Computed values

crystal & method & remark & log10 of the forward rate constant in s⁻¹ (200 °C, per site at unit coverages) & log10 of the forward rate constant in s⁻¹ (300 °C, per site at unit coverages) & log10 of the forward rate constant in s⁻¹ (400 °C, per site at unit coverages) & log10 of the backward rate constant in s⁻¹ (300 °C, per site at unit coverages) \\
\hline
step from cyclo[C(CHCH3)CHCHCHCHCH]* and O* (initial state) to cyclo[C(CHCH2)CHCHCHCHCH]* and OH* (final state) on the Ru(10-11) facet & harmonic transition-state theory on optB88-vdW//rev-vdW-DF2 & the same calculation in rev-vdW-DF2 missed its lab check on barriers & 0.0 & 2.2 & 3.8 & 3.4 \\